With DD-r²SCAN, we obtain for the (Mo_In–F_i) defect complex in bixbyite indium oxide (lowest-energy configuration for each charge state) (remark: the supercell may bias an open shell's anisotropy; not checked against measurements) a P_min (q = +1, EF at VBM), lowest principal value of the elastic dipole tensor Pij (P > 0 for expansion) of -1.5 eV, a middle eigenvalue of the elastic dipole tensor, charge state +1, EF at the valence band maximum (positive for lattice expansion) of 1.1 eV and a maximum principal elastic dipole, charge +1, EF − E_VBM = 0 (positive for expansion) of 4.8 eV.
With DFT-r2SCAN, we obtain for RhAl (CsCl prototype), Σ3 (111)[1-10] symmetric tilt grain boundary, Nb on Rh site (1 solute atom per 0.61 nm²) (remark: not checked against measurements) a solute segregation energy to the energetically preferred site from a substitutional site in bulk RhAl (negative if bound) of -1.62 eV.
With DD-PBE0 on HSE06 geometries, we obtain for B on Si's site next to Y on Hf's site in HfSiO4 (I41/amd) (charge -1, spin 1/2, about Cs symmetry, nucleus: Y with 8 O at 2.22 to 2.44 Å, part of the defect, 2.44 Å from the atom with the most spin) a Voronoi atomic spin population ρ of 0.011 electrons.
Calculations on the reaction B-N-H* + BCl3 → B-N-BCl2* + HCl (next cycle's ligand exchange; following N-H* + BCl3 → N-BCl2* + HCl and then N-BCl2* + NH3 → N-BCl(NH2)* + HCl and then N-BCl(NH2)* + NH3 → N-B(NH2)2* + HCl; the grafted B is bonded to one NH of the surface) on β-Si3N4(0001) with 6.0 NH2 and 6.0 NH per nm² (1.50 nm² cell) with transition-state theory on rev-vdW-DF2//r²SCAN+rVV10 (remark: r2SCAN+rVV10 missed its lab check on barriers; the products lie above the transition state) yield a log10 of the first-order rate constant in s⁻¹ for barrier crossing from the adsorbed state at 100 °C of 9.9, a log10 of the first-order rate constant in s⁻¹ for barrier crossing from the adsorbed state at 200 °C of 10.6, a log10 of the first-order rate constant in s⁻¹ for barrier crossing from the adsorbed state at 300 °C of 11.0 and a log10 of the first-order rate constant in s⁻¹ for barrier crossing from the adsorbed state at 400 °C of 11.2.
With harmonic transition-state theory on RPBE//rev-vdW-DF2, we obtain for the HfSi(210) surface reaction CH3NH* → CH3N* + H* (Si-terminated slab, cell edges b < c < a) a log10(kf/s⁻¹) at 200 °C of 4.5, a log10(kf/s⁻¹) at 300 °C of 6.0, a log10(kf/s⁻¹) at 400 °C of 7.1 and a log10(k_rev/s⁻¹) at 300 °C, per site at unit coverages of 0.9.
With DFT-r2SCAN, we obtain for Zn2SnO4 (P4122) with Al on 12.5% of the Zn sites (3.1×10²¹ cm⁻³) (periodic array of neutral dopants, site beside 6 O, at the undoped r2SCAN lattice, no spin-orbit coupling) (remark: not checked against measurements) a free electrons per dopant of 1.
Calculations on the (Zn_Si–Ni_i) defect complex in silicon (charge 0, spin 1, about C3v symmetry, nucleus: Si with 4 Si at 2.34 to 2.36 Å, 4.92 Å from the atom with the most spin, mean of 3 alike) with DFT-HSE06 (remark: the ground state is unsure; the isotropic part lacks core polarization) yield an eigenvalue of A(²⁹Si) closest to zero of -5.91 MHz, an intermediate-magnitude principal value of the ²⁹Si hyperfine tensor of -5.93 MHz and a ²⁹Si A-tensor eigenvalue of greatest magnitude of -10.9 MHz.
Calculations on AlSb (F-43m) with Be replacing 3.12% of the Al atoms (5.4×10²⁰ cm⁻³) (neutral dopant superlattice, r2SCAN+rVV10 cell parameters of the undoped host) with DFT-r2SCAN (remark: the same calculation in HSE06 missed its lab check) yield an effect of spin-orbit interaction on the optical effective mass m*_opt (pure host, rigid bands, equal hole count) of 23 %.
Calculations on interstitial Fe in wurtzite GaN (P63mc) (charge +1, 3 unpaired electrons, no free-carrier scattering, 1e20 defects/cm³, averaged over directions) with r²SCAN + T-matrix and Boltzmann transport (remark: this method missed its lab check on dopants that give free carriers; the defect's scattering is probably a little low; leaves out scattering by the defect's spin or reorientation) yield a decrease in the lattice contribution to the thermal conductivity at 300 K of 57 % and an additional thermal resistivity at 300 K of 5.5 m K/kW.
Calculations on Rh(CH2CHCH2)(CO)2 adsorbed on Si-terminated MnP-type RhSi(011) (axes b < a < c) precovered with 7.6 I per nm² (1.58 nm² cell) with r²SCAN+rVV10//rev-vdW-DF2 (remark: the same calculation in rev-vdW-DF2 missed its lab check on clean surfaces; an adsorbed state may be short-lived; it binds differently on the clean surface) yield a change in adsorption energy relative to the clean surface (positive = weaker binding) of 2.44 eV.
With HSE06-D3(BJ), we obtain for the band of the rock of CH3 bonded to Si (mixed with the antisymmetric Si-C stretch of CH3 bonded to Si; the 3rd highest in wavenumber of 3 such; 2 modes per cell) at the reacting site before the step O-SiMe3* + SiCl4 → O-SiCl3* + SiMe3Cl (earlier: SiMe3(NMe2) binds at O-H and loses NMe2 as HNMe2) on α-cristobalite SiO2(101) with 4.9 single silanols per nm² (1.6 nm² cell) (remark: not checked against measurements; less sure, as it couples to atoms that were held) an absolute IR intensity A per cell (E-field perpendicular to the surface) of 0.4 km/mol.
With harmonic transition-state theory on optB88-vdW//rev-vdW-DF2, we obtain for Si3H8* → SiH3SiH2SiH2* + H* on Ni/Si-terminated NiSi(111) with 1.7 preadsorbed CH2CHCH2 per nm² (lateral cell area: 1.16 nm²) (remark: the same calculation in rev-vdW-DF2 missed its lab check on clean surfaces' barriers; the saddle has no imaginary mode on a rigid slab; any barrier to entering the layer is left out; the saddle is mainly another motion than the bond's breaking) a log₁₀ of the reaction probability per gas-surface collision at 300 °C, without blocking by the layer of -0.1.
With r²SCAN-D4//ωB97X-D3(BJ), we obtain for the gas-phase oxidative addition NbCp(CO)3 + CH4 → NbH(CH3)Cp(CO)3 (remark: the same calculation in ωB97M-V missed its lab check on activation energies; part of the path wasn't followed, so the barrier may be higher) an enthalpy barrier at 298 K with respect to the free reactants on the singlet potential energy surface of 50.8 kJ mol⁻¹.
With DFT-r2SCAN, we obtain for a pair of substitutional chlorine (replacing rhodium) and interstitial oxygen atoms in rhodium (Fm-3m) (supercell: 108 sites, separation: 2.30 Å, shared host neighbors: none, Rh neighbors of O: 3) a closest O-Rh contact of 1.89 Å.
Calculations on an O atom (bonded to 2 In and 1 Ga; 3.82 Å from the defect) at interstitial H (charge +1; as a hydroxyl; nearest metals Ga at 2.3 Å, In at 2.6 Å, In at 2.8 Å, Ga at 3.1 Å and In at 3.2 Å) in amorphous In-Ga-Zn oxide (In:Ga:Zn = 2:1:1) with DFT-r2SCAN (remark: not checked against measurements; a learned potential made the glass; includes a lasting rearrangement of the glass; without the cell's charged background, about 0.2 eV higher per unit of positive charge; with the core hole its sign may differ) yield an O 1s XPS binding energy shift (initial-state approximation) referenced to the mean of all O sites in the defect-free film of 0.14 eV and an initial-state O 1s core-level shift (CLS) from the same atom's binding energy in the pristine structure of 0.22 eV.
Calculations on interstitial O near the interface of amorphous HfO2 on amorphous InGa3Zn2O8 (3.1 Å into the amorphous HfO2 from interface 1, bonded to 1 Hf + 2 O at charge +2, bonded to 4 Hf at charge -2) with DFT-HSE06 (remark: one site in one model; the defect moves or rebonds away from this site; its depth differs with its charge; this method missed its lab check; includes rebonding) yield a ΔQ (+2/+1) of 17.5 amu^½ Å.
With DFT-HSE06, we obtain for the (Al_Y–Al_Y) defect complex in bixbyite yttrium oxide (lowest-energy configuration for each charge state) (remark: the supercell may bias an open shell's anisotropy; unreliable, as a carrier is only weakly bound; not checked against measurements) a P_min (q = -1, EF at VBM), lowest principal value of the elastic dipole tensor Pij (P > 0 for expansion) of -24.4 eV, a middle eigenvalue of the elastic dipole tensor, charge state -1, EF at the valence band maximum (positive for lattice expansion) of -17.6 eV and a maximum principal elastic dipole, charge -1, EF − E_VBM = 0 (positive for expansion) of -11.7 eV.
With RPBE on r²SCAN geometries, we obtain for Rh migration by the vacancy mechanism in Ni2Al3 (P-3m1) (on Al's site, paired with a vacancy of Al, rich limits set by the pure elements or spontaneous vacancies, ignoring other compounds) (remark: the same calculation in r2SCAN missed its lab check; diffusion in real samples may be far faster) a diffusion activation energy at the equilibrium vacancy concentration under Ni-rich conditions of 2.71 eV and a diffusion activation energy at the equilibrium vacancy concentration under Al-rich conditions of 3.70 eV.
Calculations on Cu_i in gallium arsenide (net charge +1 e) with r²SCAN + T-matrix (remark: not checked against measurements; the defect's scattering is probably a little low; a charged defect's resonance can depend on the cell's size; rough, as an atom is too loosely held to be harmonic) yield a lowest resonant phonon-scattering frequency, sharp or broad, from the scattering phase shifts of 1.0 THz.
With DFT-HSE06, we obtain for F on O's site next to Hf on Al's site in theta-Al2O3 (C2/m) (charge -1, spin 1/2, on the O site with 3 Al at a mean 1.83 Å and the Al site with 6 O at a mean 1.93 Å, about C1 symmetry, nucleus: Hf with 5 O at 2.07 to 2.38 Å and 1 F at 2.20 Å, part of the defect and with the most spin) a Voronoi atomic spin population ρ of 0.440 electrons, a s-orbital spin population in the atom's PAW sphere of 0.003 electrons, a net p-electron spin within the atom's projector augmented-wave sphere of 0.009 electrons and an integrated d spin density inside the atomic PAW sphere of 0.353 electrons.
Calculations on Fe_i migration in monoclinic zirconia (P2_1/c) (path: the lowest for long-range travel along one line, charge +3) with DFT-PBEsol (remark: a change of spin could lower the barrier; not checked against measurements) yield a migration energy of 3.02 eV.
Calculations on a C atom (in C7H9; bonded to 2 H and 2 C) of the adsorbed product of the step Ru(EtCp)2 → Ru(EtCp)* + EtCp* on pristine Ru(0001) (at a coverage of 0.99/nm²) with PBEsol ΔSCF on r²SCAN+rVV10 geometries (remark: its lab check passed, but had no case like this; the product may have lower forms) yield a C 1s binding energy (referenced to the Fermi level, calibrated to one measured line) of 285.10 eV.
Calculations on an H atom (neighbours Ga at 1.59 Å (which has 3 O), Zn at 1.72 Å (4 O); nearest O at 2.29 and 2.48 Å) at an O vacancy with one H 4.0 Å away (charge 0; as H on metal; the missing O was bonded to 1 Ga and 3 Zn; the metals nearest to the vacant site are Zn at 1.6 Å, Zn at 1.7 Å, Zn at 1.8 Å, Zn at 3.5 Å and Zn at 3.5 Å) in amorphous In-Ga-Zn oxide (In:Ga:Zn = 1:3:6) with HSE06 on r²SCAN geometries (remark: a learned potential made the glass; this form is never the stable one in HSE06) yield a s-orbital spin population in the atom's PAW sphere of 0.003 electrons.
Calculations on the gas-phase reaction W(OMe)5 → WH(OMe)4 + HCHO with PBE0-D3(BJ) (remark: not checked against measurements; the saddle lies below the separated products; the functionals disagree widely) yield a one-step activation entropy at 298 K and 1 bar of -19 J/(mol K).